DFT-LDA run on antipolar orthorhombic Pbca HfO₂, clamped to the polar phase's (111) plane at 0% biaxial strain, in its own lowest orientation (remark: not checked against measurements) finished: shortest edge length of the pseudo-cubic unit cell = 4.959 angstrom, intermediate axis length of the pseudocubic unit cell = 5.000 angstrom, length of the longest pseudocubic cell edge = 5.179 angstrom
r2SCAN meta-GGA run on ZrO₂ with the monoclinic P21/c crystal structure, clamped to the polar phase's (001) plane at +1% biaxial strain, in its own lowest orientation (remark: not checked against measurements) finished: shortest edge length of the pseudo-cubic unit cell = 5.123 angstrom, intermediate axis length of the pseudocubic unit cell = 5.272 angstrom, length of the longest pseudocubic cell edge = 5.339 angstrom
DFT (PBEsol) run on La,Ta co-doped antipolar orthorhombic Pbca ZrO₂ with 3.12% La and 3.12% Ta on the cation sites, stress-free, one quasi-random Zr30LaTaO64 cell (remark: not checked against measurements) finished: shortest edge length of the pseudo-cubic unit cell = 5.039 angstrom, intermediate axis length of the pseudocubic unit cell = 5.086 angstrom, length of the longest pseudocubic cell edge = 5.257 angstrom
r2SCAN meta-GGA run on tetragonal P42/nmc ZrO₂ with Ge substituting 6.25% of the cations, clamped to the polar phase's (001) plane at +2% biaxial strain, in its own lowest orientation, one quasi-random Zr30Ge2O64 cell (remark: not checked against measurements; the tetragonal cell is distorted, and is tetragonal only on average) finished: shortest edge length of the pseudo-cubic unit cell = 5.068 angstrom, intermediate axis length of the pseudocubic unit cell = 5.154 angstrom, length of the longest pseudocubic cell edge = 5.425 angstrom
HSE06 hybrid DFT run on ZrO₂:Ca (9.38 cat%) in the monoclinic P21/c phase with compensating V_O on 4.69% of sites, stress-free, one quasi-random Zr29Ca3O61 cell (remark: not checked against measurements) finished: shortest edge length of the pseudo-cubic unit cell = 5.183 angstrom, intermediate axis length of the pseudocubic unit cell = 5.194 angstrom, length of the longest pseudocubic cell edge = 5.334 angstrom
r2SCAN meta-GGA run on non-polar orthorhombic HfO₂ (space group Pbcn) doped with 75 cat.% Zr, stress-free, one quasi-random Zr24Hf8O64 cell finished: shortest edge length of the pseudo-cubic unit cell = 4.968 angstrom, intermediate axis length of the pseudocubic unit cell = 5.230 angstrom, length of the longest pseudocubic cell edge = 5.728 angstrom
r2SCAN meta-GGA run on Y-doped polar orthorhombic Hf₀.₅Zr₀.₅O₂ (Pca2₁) with Y on 6.25% of cation sites and charge-compensating vacancies on 1.56% of O sites, clamped to the polar phase's (111) plane at 0% biaxial strain, in its own lowest orientation, one quasi-random Hf15Zr15Y2O63 cell (remark: not checked against measurements) finished: shortest edge length of the pseudo-cubic unit cell = 5.069 angstrom, intermediate axis length of the pseudocubic unit cell = 5.113 angstrom, length of the longest pseudocubic cell edge = 5.271 angstrom
r2SCAN meta-GGA run on tetragonal (P42/nmc) ZrO2 with La on 12.5% of the cation sites and compensating vacancies on 3.12% of the O sites, with the dopants filling adjacent cation planes in turn, normal to the polar phase's b axis, stress-free, Zr28La4O62 cell (remark: not checked against measurements; the tetragonal cell is distorted, and is tetragonal only on average) finished: shortest edge length of the pseudo-cubic unit cell = 5.173 angstrom, intermediate axis length of the pseudocubic unit cell = 5.194 angstrom, length of the longest pseudocubic cell edge = 5.223 angstrom
DFT (PBEsol) run on Hf₀.₅Zr₀.₅O₂ in the orthorhombic Pbcn structure with 6.25% Lu and 6.25% Ta substitution on the cation sublattice, stress-free, one quasi-random Hf14Zr14Lu2Ta2O64 cell (remark: not checked against measurements) finished: shortest edge length of the pseudo-cubic unit cell = 4.942 angstrom, intermediate axis length of the pseudocubic unit cell = 5.204 angstrom, length of the longest pseudocubic cell edge = 5.709 angstrom
r²SCAN+rVV10 run on P42/nmc tetragonal Hf₀.₅Zr₀.₅O₂, Er on 6.25% of cation sites, compensating O vacancies on 1.56% of O sites, clamped to the polar phase's (111) plane at -2% biaxial strain, in its own lowest orientation, one quasi-random Hf15Zr15Er2O63 cell (remark: not checked against measurements; the tetragonal cell is distorted, and is tetragonal only on average) finished: shortest edge length of the pseudo-cubic unit cell = 5.078 angstrom, intermediate axis length of the pseudocubic unit cell = 5.081 angstrom, length of the longest pseudocubic cell edge = 5.193 angstrom
DFT-LDA run on Ge-doped polar orthorhombic Hf₀.₅Zr₀.₅O₂ (Pca2₁) with Ge on 6.25% of cation sites, clamped to the polar phase's (111) plane at -1% biaxial strain, in its own lowest orientation, one quasi-random Hf15Zr15Ge2O64 cell (remark: not checked against measurements) finished: shortest edge length of the pseudo-cubic unit cell = 4.952 angstrom, intermediate axis length of the pseudocubic unit cell = 4.981 angstrom, length of the longest pseudocubic cell edge = 5.197 angstrom
r²SCAN+rVV10 run on m-phase HfO₂ (P21/c), Sc dopant at 6.25% of cation sites, O vacancies at 1.56% (charge-compensating) and 3.12% (uncompensated) of O sites, stress-free, one quasi-random Hf30Sc2O61 cell (remark: not checked against measurements) finished: shortest edge length of the pseudo-cubic unit cell = 5.093 angstrom, intermediate axis length of the pseudocubic unit cell = 5.169 angstrom, length of the longest pseudocubic cell edge = 5.250 angstrom
DFT-LDA run on monoclinic (P21/c) ZrO2 with Y on 12.5% of the cation sites, Ce on 6.25% of the cation sites and compensating vacancies on 3.12% of the O sites, stress-free, one quasi-random Zr26Y4Ce2O62 cell finished: shortest edge length of the pseudo-cubic unit cell = 5.171 angstrom, intermediate axis length of the pseudocubic unit cell = 5.183 angstrom, length of the longest pseudocubic cell edge = 5.319 angstrom
DFT (PBEsol) run on Ca-doped antipolar orthorhombic Pbca HfO₂ with 3.12% Ca on the cation sites and 1.56% charge-compensating O vacancies on the O sites, clamped to the polar phase's (111) plane at 0% biaxial strain, in its own lowest orientation, one quasi-random Hf31CaO63 cell (remark: not checked against measurements) finished: shortest edge length of the pseudo-cubic unit cell = 5.007 angstrom, intermediate axis length of the pseudocubic unit cell = 5.066 angstrom, length of the longest pseudocubic cell edge = 5.231 angstrom
r²SCAN+rVV10 run on orthorhombic antipolar Hf₀.₅Zr₀.₅O₂ (space group No. 61, Pbca) containing silicon on 6.25% of its cation sites, clamped to the polar phase's (111) plane at -1% biaxial strain, in its own lowest orientation, one quasi-random Hf15Zr15Si2O64 cell (remark: not checked against measurements) finished: shortest edge length of the pseudo-cubic unit cell = 4.992 angstrom, intermediate axis length of the pseudocubic unit cell = 5.037 angstrom, length of the longest pseudocubic cell edge = 5.204 angstrom
DFT-LDA run on nitrogen-doped Hf₀.₅Zr₀.₅O₂, monoclinic P21/c polymorph, 3.12% anion-site substitution, 1.56% of O sites vacant as compensation, clamped to the polar phase's (001) plane at +2% biaxial strain, in its own lowest orientation, one quasi-random Hf16Zr16O61N2 cell (remark: not checked against measurements) finished: shortest edge length of the pseudo-cubic unit cell = 5.097 angstrom, intermediate axis length of the pseudocubic unit cell = 5.099 angstrom, length of the longest pseudocubic cell edge = 5.298 angstrom